compound  space group  system  functional  remark  result
zincblende indium phosphide  -  Mn on the In site, charge -1, 5 unpaired electrons, no free-carrier scattering, 1e20 defects/cm³  PBEsol (partly with r2SCAN force constants) + T-matrix and Boltzmann transport  the same calculation in r2SCAN missed its lab check on dopants that give free carriers; the defect's scattering is probably a little low; leaves out scattering by the defect's spin or reorientation; the change in the bonds probably reaches beyond the atoms calculated  mean phonon scattering rate at 0.5 THz due solely to defect-induced IFC changes 0.024 ns⁻¹; mean phonon scattering rate at 1 THz due solely to defect-induced IFC changes 0.64 ns⁻¹; mean phonon scattering rate at 1.5 THz due solely to defect-induced IFC changes 6.3 ns⁻¹; mean phonon scattering rate at 2 THz due solely to defect-induced IFC changes 28 ns⁻¹; mean phonon scattering rate at 3 THz due solely to defect-induced IFC changes 3.5 ns⁻¹
bixbyite In2O3  Ia-3  C on O's site, charge +4, C relaxed off the site, like an interstitial beside a vacancy, no free-carrier scattering, 1e20 defects/cm³  r2SCAN + T-matrix and Boltzmann transport  this method missed its lab check on dopants that give free carriers; the defect's scattering is probably a little low; the change in the bonds probably reaches beyond the atoms calculated; rough, as an atom is too loosely held to be harmonic  mean phonon scattering rate at 0.5 THz due solely to defect-induced IFC changes 0.33 ns⁻¹; mean phonon scattering rate at 1 THz due solely to defect-induced IFC changes 5.6 ns⁻¹; mean phonon scattering rate at 1.5 THz due solely to defect-induced IFC changes 31 ns⁻¹; mean phonon scattering rate at 2 THz due solely to defect-induced IFC changes 120 ns⁻¹; mean phonon scattering rate at 3 THz due solely to defect-induced IFC changes 170 ns⁻¹; mean phonon scattering rate at 4 THz due solely to defect-induced IFC changes 150 ns⁻¹
wurtzite aluminum nitride  P63mc  Ni interstitial, neutral, 1e20 defects/cm³  HSE06 (partly with r2SCAN force constants) + T-matrix and Boltzmann transport  the same calculation in r2SCAN missed its lab check  mean phonon scattering rate at 2 THz due solely to defect-induced IFC changes 0.11 ns⁻¹; mean phonon scattering rate at 3 THz due solely to defect-induced IFC changes 0.67 ns⁻¹; mean phonon scattering rate at 4 THz due solely to defect-induced IFC changes 2.6 ns⁻¹; mean phonon scattering rate at 6 THz due solely to defect-induced IFC changes 21 ns⁻¹; mean phonon scattering rate at 8 THz due solely to defect-induced IFC changes 93 ns⁻¹; mean phonon scattering rate at 12 THz due solely to defect-induced IFC changes 160 ns⁻¹
4H-silicon carbide  P63mc  Bi on the Si site, 4H polytype, hexagonal (h) Si site, charge +1, no free-carrier scattering, 1e20 defects/cm³  HSE06 (partly with r2SCAN force constants) + T-matrix and Boltzmann transport  the same calculation in r2SCAN missed its lab check on dopants that give free carriers; the defect's scattering is probably a little low; from a small supercell, whose images affect the defect strongly  mean phonon scattering rate at 2 THz due solely to defect-induced IFC changes 0.034 ns⁻¹; mean phonon scattering rate at 3 THz due solely to defect-induced IFC changes 0.22 ns⁻¹; mean phonon scattering rate at 4 THz due solely to defect-induced IFC changes 0.94 ns⁻¹; mean phonon scattering rate at 6 THz due solely to defect-induced IFC changes 10 ns⁻¹; mean phonon scattering rate at 8 THz due solely to defect-induced IFC changes 82 ns⁻¹; mean phonon scattering rate at 12 THz due solely to defect-induced IFC changes 32 ns⁻¹
cubic aluminum arsenide  -  C on the Al site, charge +1, no free-carrier scattering, 1e20 defects/cm³  PBEsol (partly with r2SCAN force constants) + T-matrix and Boltzmann transport  the same calculation in r2SCAN missed its lab check on dopants that give free carriers; the defect's scattering is probably a little low  mean phonon scattering rate at 0.5 THz due solely to defect-induced IFC changes 0.0072 ns⁻¹; mean phonon scattering rate at 1 THz due solely to defect-induced IFC changes 0.19 ns⁻¹; mean phonon scattering rate at 1.5 THz due solely to defect-induced IFC changes 2.0 ns⁻¹; mean phonon scattering rate at 2 THz due solely to defect-induced IFC changes 20 ns⁻¹; mean phonon scattering rate at 3 THz due solely to defect-induced IFC changes 110 ns⁻¹; mean phonon scattering rate at 4 THz due solely to defect-induced IFC changes 110 ns⁻¹
ZB gallium arsenide  -  H interstitial, charge +1, no free-carrier scattering, 1e20 defects/cm³  HSE06 (partly with r2SCAN force constants) + T-matrix and Boltzmann transport  the same calculation in r2SCAN missed its lab check on dopants that give free carriers; the defect's scattering is probably a little low; from a small supercell, whose images affect the defect strongly; rough, as an atom is too loosely held to be harmonic  mean phonon scattering rate at 0.5 THz due solely to defect-induced IFC changes 0.052 ns⁻¹; mean phonon scattering rate at 1 THz due solely to defect-induced IFC changes 1.3 ns⁻¹; mean phonon scattering rate at 1.5 THz due solely to defect-induced IFC changes 21 ns⁻¹; mean phonon scattering rate at 2 THz due solely to defect-induced IFC changes 58 ns⁻¹; mean phonon scattering rate at 3 THz due solely to defect-induced IFC changes 25 ns⁻¹; mean phonon scattering rate at 4 THz due solely to defect-induced IFC changes 4.7 ns⁻¹
MgO  Fm-3m  Sb on Mg's site, charge +3, no free-carrier scattering, 1e20 defects/cm³  r2SCAN + T-matrix and Boltzmann transport  this method missed its lab check on dopants that give free carriers; the defect's scattering is probably a little low  mean phonon scattering rate at 2 THz due solely to defect-induced IFC changes 0.60 ns⁻¹; mean phonon scattering rate at 3 THz due solely to defect-induced IFC changes 2.6 ns⁻¹; mean phonon scattering rate at 4 THz due solely to defect-induced IFC changes 6.1 ns⁻¹; mean phonon scattering rate at 6 THz due solely to defect-induced IFC changes 49 ns⁻¹; mean phonon scattering rate at 8 THz due solely to defect-induced IFC changes 140 ns⁻¹; mean phonon scattering rate at 12 THz due solely to defect-induced IFC changes 230 ns⁻¹
wurtzite zinc oxide  -  Fe on the Zn site, charge +1, 5 unpaired electrons, no free-carrier scattering, 1e20 defects/cm³  HSE06 (partly with r2SCAN force constants) + T-matrix and Boltzmann transport  the same calculation in r2SCAN missed its lab check on dopants that give free carriers; the defect's scattering is probably a little low; leaves out scattering by the defect's spin or reorientation  mean phonon scattering rate at 1.5 THz due solely to defect-induced IFC changes 0.22 ns⁻¹; mean phonon scattering rate at 2 THz due solely to defect-induced IFC changes 0.73 ns⁻¹; mean phonon scattering rate at 3 THz due solely to defect-induced IFC changes 6.1 ns⁻¹; mean phonon scattering rate at 4 THz due solely to defect-induced IFC changes 12 ns⁻¹